First-principles data

reaction IrCp(CO)* → Ir(Cp)* + CO* on Ir(100)
functional: harmonic transition-state theory on optB88-vdW//rev-vdW-DF2
remark: the same calculation in rev-vdW-DF2 missed its lab check on barriers; an earlier saddle may be higher
log10(k_rev/s⁻¹) at 300 °C, per site at unit coverages: 3.7

Si3H8* dissociation into SiH3SiH2SiH2* and H* on the Si-terminated (112) surface of tetragonal WSi2 with 18.5 preadsorbed W atoms per nm², surface cell area 1.24 nm²
functional: harmonic transition-state theory on r2SCAN+rVV10//rev-vdW-DF2
remark: the same calculation in rev-vdW-DF2 missed its lab check on clean surfaces' barriers; an adsorbate has partly split; an adsorbed state may be short-lived; the layer is metastable; no saddle, as the path falls straight to the products; may be too fast, as any rise to the separated fragments isn't counted; a reactant or product has no intact minimum; further bonds break past the saddle
log10(k_rev/s⁻¹) at 300 °C, per site at unit coverages: 11.3

the reaction SiCl2I2* → SiClI2* + Cl* on Sc/Si-terminated ScSi(010) (axes c < a < b)
functional: harmonic transition-state theory on rev-vdW-DF2
remark: this method missed its lab check on barriers; a lower path, on which other bonds change too, may exist; it probably has a faster way to split; only an estimate, as no saddle converged; a reactant or product has no intact minimum
log10(k_rev/s⁻¹) at 300 °C, per site at unit coverages: -22.7

Si3H8* → SiH3SiH2SiH2* + H* step on Si-terminated TaSi2(10-12) at a N(CH3)2 precoverage of 3.9 nm⁻², surface cell area 1.53 nm²
functional: harmonic transition-state theory on RPBE//rev-vdW-DF2
remark: the surface itself rearranges; the layer rearranges into a higher form than its reference, and a lower one may exist; an adsorbed state may be short-lived
log10(k_rev/s⁻¹) at 300 °C, per site at unit coverages: 3.1